Simulation summary

## NbMoS$_3$Se in P3m1, biaxial ε$_∥$ = +3.6%, (0001) plane
PBE+D3(BJ) results
mean atomic volume: 19.7 Å³/atom

## zinc silicon nitride in P-6m2
PBEsol+D3(BJ) results
remark: doubtful: it includes the strain energy of another functional's geometry
E$_{form}$: 0.37 eV atom⁻¹

## YPd$_3$N$_2$I$_2$ in Cc, biaxial ε$_∥$ = -4.5%, (001) plane
SevenNet-l3i5 (machine-learned potential) results
mean atomic volume: 21.8 Å³/atom

## wurtzite cadmium telluride, at 1 gigapascals
PET-OMat-S+D3(BJ) (machine-learned potential) results
wavenumber of the lowest-lying optical phonon at the Brillouin zone centre (negative if imaginary): 20.29 1/cm